With r2SCAN+rVV10 with HSE06 band edges, we obtain for HoTe(100) (Fm$\bar{3}$m) deposited on BaTiF$_{6}$(11$\bar{2}$0) (R$\bar{3}$m) (remark: this method failed a lab check: a barrier's change between two metals on one substrate; 4f levels left out) an electron injection barrier of 0.535 eV and a hole injection barrier of 6.10 eV. With r2SCAN with HSE06 band edges, we obtain for the AlAs(110)–PtSi interface (remark: this method failed a lab check: a barrier's change between two contacts on one III–V crystal; this method failed a lab check: a barrier's change between two nitrides or other such compounds on Si or Ge) an electron injection barrier of 1.04 eV and a hole injection barrier of 0.957 eV. With r2SCAN+rVV10 with HSE06 band edges, we obtain for PtSn$_{2}$(110) (Fm$\bar{3}$m) deposited on Zr$_{3}$GeO$_{8}$(101) (I$\bar{4}$2m) (remark: this method failed a lab check: a barrier's change between two metals on one substrate) an electron injection barrier of 2.31 eV and a hole injection barrier of 3.40 eV. Calculations on Pm-3m TiRu(100) on P63mc CdS(11-20) with r2SCAN+rVV10 with HSE06 band edges (remark: this method failed a lab check: a barrier's change between two metals on one substrate) yield an electron injection barrier of 0.386 eV and a hole injection barrier of 1.81 eV. Calculations on Ag(100) (Fm$\bar{3}$m) deposited on AgInTe$_{2}$(001) (I$\bar{4}$2d) with r2SCAN+rVV10 with HSE06 band edges (remark: this method failed a lab check: a barrier's change between two metals on one substrate) yield an electron injection barrier of 0.557 eV and a hole injection barrier of 0.240 eV. With r2SCAN+rVV10 with HSE06 band edges, we obtain for Fm-3m Cu(111) on Fm-3m MgO(100) (remark: this method failed a lab check: a barrier's change between two metals on one substrate) an electron injection barrier of 3.61 eV and a hole injection barrier of 3.09 eV. With r2SCAN+rVV10 with HSE06 band edges, we obtain for TiAl$_{3}$(101) (I4/mmm) deposited on GeTe(11$\bar{2}$0) (R3m) (remark: this method failed a lab check: a barrier's change between two metals on one substrate) an electron injection barrier of 0.412 eV. Calculations on NbN(100) (Fm$\bar{3}$m) deposited on ZnO$_{2}$H$_{2}$(001) (P2$_{1}$2$_{1}$2$_{1}$) with r2SCAN+rVV10 with HSE06 band edges (remark: this method failed a lab check: a barrier's change between two metals on one substrate) yield an electron injection barrier of 0.871 eV and a hole injection barrier of 4.05 eV. Calculations on Cmcm V2B3(010) on Pnma LaYO3(100) with r2SCAN+rVV10 with HSE06 band edges (remark: this method failed a lab check: a barrier's change between two metals on one substrate) yield an electron injection barrier of 2.00 eV and a hole injection barrier of 4.36 eV. With r2SCAN+rVV10 with HSE06 band edges, we obtain for Ibam V6Si5(110) on Pmn21 Te2SO7(010) (remark: this method failed a lab check: a barrier's change between two metals on one substrate) an electron injection barrier of 1.26 eV and a hole injection barrier of 3.57 eV. With r2SCAN+rVV10 with HSE06 band edges, we obtain for IrSi(010) (Pnma) deposited on ZrSe$_{3}$(001) (P2$_{1}$/m) (remark: this method failed a lab check: a barrier's change between two metals on one substrate) an electron injection barrier of 0.0415 eV and a hole injection barrier of 0.905 eV. With r2SCAN+rVV10 with HSE06 band edges, we obtain for Fm-3m TiN(100) on 6H SiC(10-10) (remark: this method failed a lab check: a barrier's change between two metals on one substrate) an electron injection barrier of 1.46 eV and a hole injection barrier of 1.45 eV.